Relaxed structures from a DFT study of S on C's site at the C core of the 90° Shockley partial in SiC (F-43m)

They can include metastable forms and reference structures, such as a clean host or a free molecule. Learned potentials proposed many of the starting structures, and made any amorphous part.

The defect in the dipole's cell (C287SSi288, charge +2), relaxed in r2SCAN:
576
Lattice="15.0888 -15.1411 0.0158 16.9147 15.1411 -0.0209 0 0 12.3218" pbc="T T T"
Si 17.463 -12.285 0.011
C 12.057 -10.408 0.01
Si 13.844 -9.771 0.01
C 8.443 -7.878 0.017
C 13.824 -7.88 0.007
Si 15.609 -7.253 0.006
C 15.644 -5.363 0.005
C 20.914 -5.393 0.005
Si 22.678 -4.834 0.019
Si 6.601 -4.691 0.011
Si 17.428 -4.736 0.003
C 22.714 -2.93 0.021
C 27.851 -2.919 -0.002
C 6.525 -2.802 0.006
C 17.536 -2.845 0.001
Si 2.879 -2.195 0.011
Si 14.03 -2.197 0.002
C 2.618 -0.308 0.032
C 14.291 -0.314 0.002
Si 0.82 0.323 0.004
Si 6.052 0.361 0.017
C 16.278 2.211 -0.002
C 27.271 2.166 0.005
Si 18.075 2.845 -0.006
Si 29.063 2.846 -0.005
Si 12.823 2.896 -0.001
C 18.153 4.733 0.001
C 23.551 4.684 0.026
C 12.867 4.764 0.005
Si 25.354 5.344 0.005
Si 14.629 5.375 0.002
Si 19.946 5.358 0.004
C 9.34 7.239 -0.004
C 14.637 7.255 0.004
C 19.967 7.254 0.002
Si 11.105 7.838 0.017
Si 16.402 7.886 -0.001
Si 21.754 7.894 0.006
C 11.083 9.712 0.043
C 16.364 9.775 -0.005
C 21.731 9.792 -0.004
Si 12.836 10.34 -0.001
Si 18.131 10.409 -0.008
C 18.032 12.299 -0.016
Si 24.477 -2.558 0.123
Si 10.912 0.5 0.138
Si 23.527 2.772 0.06
S 25.085 -0.434 0.665
Si 8.813 0.504 1.166
C 9.41 -2.731 1.448
C 26.757 -0.494 1.364
C 13.056 -12.932 1.548
C 14.74 -10.404 1.549
C 20.031 -10.368 1.53
Si 16.51 -9.77 1.548
C 11.131 -7.882 1.547
C 16.491 -7.884 1.546
C 21.775 -7.885 1.537
Si 18.26 -7.255 1.544
Si 12.933 -7.249 1.548
C 12.966 -5.351 1.547
C 18.288 -5.371 1.544
C 7.55 -5.295 1.547
Si 20.058 -4.762 1.548
Si 9.368 -4.657 1.508
Si 14.77 -4.729 1.546
C 20.142 -2.872 1.541
C 14.876 -2.836 1.547
Si 11.336 -2.15 1.526
Si 16.688 -2.206 1.538
C 22.143 -0.385 1.508
C 16.93 -0.319 1.524
Si 18.743 0.311 1.495
Si 30.194 0.318 1.514
C 3.261 2.228 1.533
C 13.647 2.219 1.54
C 18.961 2.197 1.528
C 8.449 2.318 1.466
Si 15.423 2.849 1.54
Si 20.788 2.808 1.532
Si 4.985 2.902 1.516
Si 10.2 2.943 1.524
C 15.495 4.737 1.541
C 20.848 4.708 1.544
C 26.245 4.672 1.542
C 10.22 4.794 1.538
Si 6.697 5.396 1.507
Si 11.989 5.375 1.544
Si 17.273 5.369 1.54
C 17.291 7.259 1.54
C 22.667 7.256 1.548
Si 13.75 7.867 1.546
Si 19.071 7.893 1.54
C 13.715 9.749 1.546
C 19.041 9.788 1.535
Si 15.469 10.392 1.535
Si 20.822 10.434 1.535
C 15.373 12.282 1.523
Si 17.118 12.93 1.523
C 16.893 14.822 1.519
Si 14.825 -12.291 1.551
Si 11.14 -9.792 1.553
Si 23.546 -7.307 1.551
Si 7.545 -7.222 1.559
C 23.542 -5.449 1.559
Si 25.298 -4.868 1.631
C 3.825 -2.812 1.555
Si 27.007 -2.379 1.56
Si 21.907 -2.287 1.569
Si 5.612 -2.143 1.568
C 5.337 -0.257 1.613
C 11.755 -0.3 1.589
Si 3.485 0.344 1.564
Si 13.497 0.328 1.558
Si 26.29 2.75 1.564
Si 22.649 5.342 1.565
C 11.99 7.242 1.555
C 25.271 -2.991 1.708
C 24.37 2.136 1.674
Si 23.722 0.382 2.107
C 9.092 -0.277 2.893
Si 8.601 -2.103 3.021
C 29.304 -0.334 3.022
Si 21.272 0.258 3.049
Si 27.478 0.294 3.028
Si 7.579 2.944 3.014
C 7.58 4.8 3.042
C 15.717 -12.926 3.09
Si 17.47 -12.285 3.093
C 12.055 -10.415 3.09
C 17.396 -10.402 3.087
Si 13.842 -9.776 3.089
Si 19.151 -9.763 3.081
C 8.443 -7.877 3.096
C 13.824 -7.884 3.086
C 19.132 -7.889 3.082
Si 15.608 -7.255 3.085
Si 20.894 -7.28 3.08
Si 10.239 -7.223 3.085
C 15.643 -5.366 3.084
C 20.902 -5.418 3.085
C 10.257 -5.3 3.071
Si 22.665 -4.856 3.095
Si 12.081 -4.701 3.087
Si 17.425 -4.739 3.084
Si 6.653 -4.633 3.093
C 22.672 -3.02 3.094
C 17.526 -2.851 3.08
C 27.858 -2.91 3.109
C 12.163 -2.804 3.096
C 6.646 -2.668 3.092
Si 2.871 -2.197 3.089
Si 14.02 -2.191 3.09
Si 19.307 -2.234 3.08
C 2.626 -0.307 3.087
C 14.293 -0.308 3.111
C 19.513 -0.343 3.06
Si 0.832 0.325 3.072
Si 10.863 0.346 3.091
Si 16.096 0.323 3.085
C 21.664 2.146 3.098
C 11.015 2.236 3.059
C 16.285 2.211 3.077
C 27.255 2.171 3.072
C 5.823 2.351 3.068
Si 18.081 2.843 3.073
Si 29.052 2.835 3.064
Si 12.789 2.852 3.075
C 12.847 4.734 3.082
C 18.159 4.735 3.077
C 23.544 4.708 3.133
Si 25.357 5.346 3.091
Si 9.343 5.393 3.073
Si 14.618 5.36 3.081
Si 19.952 5.362 3.082
C 14.63 7.244 3.084
C 9.34 7.25 3.082
C 19.977 7.265 3.079
Si 11.109 7.836 3.103
Si 16.397 7.881 3.08
Si 21.769 7.912 3.084
C 11.096 9.697 3.132
C 16.361 9.77 3.076
C 21.762 9.831 3.075
Si 12.837 10.344 3.098
Si 18.127 10.407 3.073
C 18.027 12.296 3.064
Si 14.482 12.912 3.061
Si 6.016 0.501 3.216
Si 23.529 2.817 3.212
Si 24.34 -2.347 3.28
C 23.792 -0.496 3.809
Si 8.107 0.51 4.25
C 22.261 -0.51 4.43
C 8.439 2.32 4.549
C 13.044 -12.936 4.625
Si 14.818 -12.296 4.63
C 14.737 -10.408 4.629
C 20.03 -10.364 4.63
Si 11.156 -9.77 4.631
Si 16.507 -9.773 4.628
C 11.141 -7.869 4.624
C 16.488 -7.888 4.626
C 21.778 -7.881 4.62
Si 18.257 -7.258 4.623
Si 23.546 -7.291 4.637
Si 7.543 -7.223 4.638
Si 12.937 -7.244 4.626
C 12.971 -5.351 4.622
C 18.284 -5.378 4.624
C 23.545 -5.43 4.643
C 7.549 -5.298 4.633
Si 20.053 -4.775 4.624
Si 9.365 -4.659 4.623
Si 14.772 -4.729 4.624
C 20.124 -2.899 4.622
C 3.808 -2.83 4.623
C 14.881 -2.841 4.624
C 9.402 -2.733 4.619
Si 21.886 -2.342 4.622
Si 26.964 -2.275 4.635
Si 16.688 -2.206 4.622
Si 5.577 -2.144 4.628
C 26.73 -0.379 4.55
C 16.927 -0.32 4.623
Si 3.422 0.336 4.647
Si 13.432 0.339 4.647
Si 18.717 0.316 4.611
Si 30.178 0.315 4.582
C 3.255 2.229 4.622
C 13.636 2.221 4.62
C 18.947 2.204 4.616
Si 15.42 2.846 4.617
Si 20.767 2.824 4.628
Si 26.347 2.826 4.646
Si 4.981 2.908 4.62
Si 10.194 2.898 4.598
C 15.493 4.734 4.62
C 20.839 4.721 4.626
C 26.282 4.72 4.623
C 10.216 4.766 4.608
Si 6.699 5.396 4.593
Si 11.984 5.365 4.625
Si 17.272 5.365 4.618
C 11.989 7.234 4.637
C 17.29 7.256 4.619
C 22.662 7.268 4.631
Si 13.751 7.861 4.627
Si 19.069 7.888 4.619
C 13.72 9.738 4.629
C 19.037 9.781 4.613
Si 15.469 10.392 4.616
Si 20.816 10.425 4.613
C 15.374 12.285 4.604
Si 17.119 12.931 4.603
C 16.898 14.824 4.587
Si 25.299 -4.832 4.683
C 25.278 -2.968 4.733
Si 11.294 -2.153 4.651
C 5.164 -0.283 4.682
C 11.574 -0.269 4.694
C 24.563 2.16 4.745
Si 22.639 5.36 4.655
Si 24.995 0.281 4.983
C 7.826 -0.284 5.96
Si 8.32 -2.136 6.093
C 19.617 -0.339 6.106
C 29.364 -0.339 6.127
Si 21.478 0.264 6.059
Si 27.577 0.268 6.088
C 21.685 2.159 6.14
C 5.875 2.256 6.144
Si 7.589 2.932 6.102
C 7.58 4.789 6.127
Si 9.345 5.382 6.147
C 18.033 12.298 6.146
Si 14.478 12.906 6.143
C 15.712 -12.926 6.172
Si 17.463 -12.284 6.173
C 12.056 -10.412 6.172
C 17.396 -10.397 6.168
Si 13.841 -9.774 6.171
Si 19.149 -9.745 6.163
C 8.442 -7.876 6.178
C 13.824 -7.881 6.168
C 19.137 -7.87 6.163
Si 15.608 -7.254 6.167
Si 20.905 -7.26 6.161
Si 10.242 -7.234 6.165
C 15.643 -5.364 6.166
C 20.926 -5.383 6.166
C 10.271 -5.326 6.151
Si 22.697 -4.795 6.182
Si 6.601 -4.69 6.172
Si 12.089 -4.713 6.162
Si 17.427 -4.737 6.164
C 22.752 -2.904 6.184
C 27.847 -2.916 6.166
C 6.525 -2.802 6.167
C 12.193 -2.823 6.161
C 17.532 -2.846 6.162
Si 2.879 -2.194 6.172
Si 14.028 -2.197 6.164
Si 19.322 -2.225 6.155
C 2.619 -0.308 6.194
C 14.29 -0.314 6.165
Si 0.821 0.323 6.167
Si 16.083 0.323 6.154
Si 6.053 0.361 6.177
C 16.277 2.211 6.159
C 27.27 2.16 6.168
C 11.072 2.345 6.153
Si 18.074 2.845 6.156
Si 23.534 2.773 6.225
Si 29.052 2.837 6.156
Si 12.823 2.896 6.16
C 18.152 4.734 6.161
C 23.546 4.692 6.189
C 12.868 4.763 6.165
Si 25.351 5.344 6.166
Si 14.63 5.375 6.163
Si 19.945 5.359 6.165
C 9.341 7.24 6.156
C 14.638 7.254 6.166
C 19.966 7.255 6.162
Si 11.105 7.845 6.177
Si 16.402 7.886 6.16
Si 21.753 7.897 6.168
C 11.083 9.715 6.203
C 16.365 9.774 6.156
C 21.73 9.794 6.157
Si 12.831 10.35 6.164
Si 18.131 10.409 6.153
Si 24.52 -2.326 6.326
Si 10.913 0.5 6.298
C 25.064 -0.498 6.77
Si 8.813 0.504 7.327
C 26.593 -0.494 7.481
C 9.41 -2.731 7.609
C 22.157 -0.383 7.647
C 8.449 2.318 7.626
C 13.056 -12.934 7.708
Si 14.822 -12.292 7.711
C 14.74 -10.405 7.71
C 20.032 -10.368 7.691
Si 11.135 -9.796 7.712
Si 16.509 -9.77 7.708
C 11.13 -7.883 7.708
C 16.491 -7.884 7.706
C 21.776 -7.884 7.698
Si 18.261 -7.253 7.704
Si 23.546 -7.302 7.709
Si 7.544 -7.221 7.719
Si 12.931 -7.25 7.709
C 12.965 -5.351 7.708
C 18.29 -5.37 7.704
C 23.543 -5.45 7.717
C 7.55 -5.294 7.708
Si 20.061 -4.759 7.704
Si 9.368 -4.656 7.669
Si 14.77 -4.729 7.707
C 20.144 -2.871 7.699
C 3.826 -2.812 7.716
C 14.876 -2.836 7.709
Si 21.911 -2.278 7.708
Si 26.97 -2.333 7.711
Si 11.336 -2.15 7.688
Si 16.688 -2.205 7.701
Si 5.612 -2.143 7.729
C 16.93 -0.318 7.689
Si 3.487 0.344 7.725
Si 13.497 0.328 7.72
Si 18.746 0.313 7.663
Si 30.185 0.315 7.67
C 3.262 2.228 7.694
C 13.647 2.219 7.702
C 18.957 2.2 7.69
Si 26.272 2.74 7.709
Si 15.423 2.849 7.702
Si 20.784 2.813 7.694
Si 4.985 2.903 7.677
Si 10.2 2.943 7.685
C 15.496 4.736 7.703
C 20.844 4.714 7.703
C 26.243 4.671 7.7
C 10.221 4.793 7.698
Si 22.647 5.345 7.724
Si 6.697 5.397 7.668
Si 11.99 5.375 7.703
Si 17.273 5.369 7.701
C 11.991 7.241 7.713
C 17.291 7.259 7.701
C 22.666 7.26 7.709
Si 13.75 7.868 7.706
Si 19.071 7.893 7.701
C 13.716 9.749 7.707
C 19.042 9.788 7.696
Si 15.468 10.392 7.696
Si 20.822 10.434 7.696
C 15.372 12.28 7.684
Si 17.115 12.93 7.684
C 16.89 14.822 7.68
Si 25.291 -4.849 7.777
C 5.338 -0.257 7.774
C 11.755 -0.3 7.75
C 24.376 2.113 7.812
C 25.266 -2.998 7.866
Si 23.896 0.245 7.985
C 9.091 -0.277 9.054
Si 27.432 0.272 9.105
C 15.717 -12.926 9.25
C 12.053 -10.418 9.25
C 17.396 -10.402 9.248
Si 13.84 -9.777 9.248
Si 19.151 -9.763 9.241
C 13.824 -7.885 9.247
C 19.131 -7.89 9.243
Si 15.609 -7.255 9.246
Si 20.893 -7.281 9.239
Si 10.238 -7.223 9.244
C 15.644 -5.366 9.245
C 20.901 -5.42 9.244
C 10.257 -5.3 9.232
Si 22.663 -4.858 9.246
Si 12.081 -4.701 9.248
Si 17.427 -4.737 9.243
C 22.671 -3.027 9.244
C 17.531 -2.848 9.241
Si 2.871 -2.197 9.249
Si 19.314 -2.225 9.235
Si 8.601 -2.103 9.182
C 2.627 -0.307 9.247
C 19.543 -0.335 9.218
C 29.286 -0.336 9.172
Si 0.833 0.325 9.229
Si 16.098 0.324 9.248
Si 21.328 0.273 9.178
C 11.015 2.236 9.22
C 16.284 2.212 9.239
C 27.248 2.167 9.224
C 5.823 2.351 9.229
Si 18.081 2.843 9.234
Si 29.046 2.83 9.219
Si 7.579 2.944 9.175
Si 12.789 2.852 9.236
C 12.847 4.734 9.243
C 18.159 4.736 9.239
C 7.58 4.799 9.202
Si 25.353 5.344 9.243
Si 9.343 5.392 9.233
Si 14.618 5.36 9.242
Si 19.952 5.363 9.243
C 9.339 7.248 9.241
C 14.63 7.243 9.244
C 19.977 7.266 9.241
Si 16.397 7.88 9.241
Si 21.77 7.912 9.246
C 16.361 9.769 9.236
C 21.762 9.832 9.237
Si 18.127 10.406 9.234
C 18.028 12.295 9.224
Si 14.474 12.913 9.214
Si 17.469 -12.286 9.253
C 8.442 -7.878 9.257
Si 6.653 -4.633 9.255
C 27.85 -2.904 9.26
C 12.164 -2.804 9.257
C 6.647 -2.668 9.253
Si 14.02 -2.19 9.252
C 14.294 -0.307 9.273
Si 10.863 0.346 9.252
C 21.656 2.16 9.256
Si 23.512 2.793 9.318
C 23.543 4.697 9.284
Si 11.109 7.833 9.257
C 11.095 9.691 9.279
Si 12.833 10.349 9.25
Si 24.348 -2.365 9.397
Si 6.016 0.5 9.376
C 23.825 -0.534 9.853
Si 8.107 0.509 10.412
C 22.305 -0.507 10.562
C 26.735 -0.372 10.708
Si 30.18 0.315 10.723
C 8.439 2.319 10.71
C 16.898 14.824 10.742
C 13.042 -12.936 10.783
Si 14.818 -12.296 10.788
C 14.736 -10.408 10.79
C 20.029 -10.366 10.791
Si 11.159 -9.766 10.789
Si 16.507 -9.773 10.788
C 11.142 -7.867 10.784
C 16.488 -7.887 10.787
C 21.776 -7.885 10.781
Si 18.257 -7.258 10.783
Si 23.544 -7.3 10.795
Si 7.544 -7.225 10.798
Si 12.939 -7.242 10.786
C 18.284 -5.377 10.784
C 23.541 -5.438 10.802
C 7.549 -5.299 10.794
C 12.972 -5.35 10.783
Si 25.305 -4.867 10.826
Si 20.052 -4.774 10.78
Si 9.365 -4.659 10.784
Si 14.774 -4.728 10.785
C 20.129 -2.895 10.78
C 3.808 -2.831 10.784
C 14.884 -2.84 10.785
C 9.402 -2.734 10.78
Si 21.889 -2.337 10.755
Si 26.968 -2.288 10.783
Si 11.294 -2.153 10.812
Si 16.692 -2.205 10.782
Si 5.577 -2.144 10.789
C 5.164 -0.283 10.843
C 16.938 -0.319 10.783
Si 3.422 0.335 10.807
Si 13.432 0.34 10.808
Si 18.734 0.316 10.763
Si 25.012 0.379 10.835
C 3.254 2.228 10.783
C 13.636 2.221 10.781
C 18.948 2.205 10.778
Si 15.42 2.847 10.778
Si 20.766 2.826 10.778
Si 26.365 2.847 10.791
Si 4.98 2.907 10.781
Si 10.194 2.898 10.758
C 15.493 4.734 10.782
C 20.839 4.722 10.788
C 26.284 4.728 10.782
C 10.216 4.765 10.769
Si 6.698 5.393 10.753
Si 11.984 5.364 10.786
Si 17.272 5.365 10.78
Si 22.642 5.352 10.807
C 11.988 7.234 10.797
C 17.289 7.256 10.78
C 22.664 7.263 10.791
Si 13.75 7.86 10.785
Si 19.069 7.888 10.781
C 13.719 9.739 10.784
C 19.037 9.78 10.774
Si 15.469 10.392 10.774
Si 20.816 10.424 10.775
C 15.374 12.285 10.76
Si 17.119 12.931 10.761
C 25.281 -2.996 10.87
C 11.574 -0.269 10.855
C 24.562 2.185 10.87
C 7.826 -0.284 12.122
Si 21.499 0.264 12.21
Si 27.635 0.3 12.209
C 15.711 -12.926 12.332
C 17.395 -10.399 12.329
Si 19.148 -9.748 12.323
C 19.133 -7.874 12.324
Si 20.9 -7.27 12.322
Si 10.243 -7.233 12.326
C 10.272 -5.326 12.312
Si 12.09 -4.712 12.323
C 12.194 -2.822 12.322
Si 19.327 -2.224 12.313
Si 8.32 -2.137 12.254
C 19.634 -0.34 12.264
C 29.384 -0.339 12.279
Si 16.085 0.323 12.311
C 21.691 2.156 12.296
C 5.874 2.255 12.305
C 11.071 2.345 12.314
Si 7.588 2.931 12.263
C 7.579 4.788 12.288
Si 9.344 5.38 12.308
Si 14.488 12.903 12.299
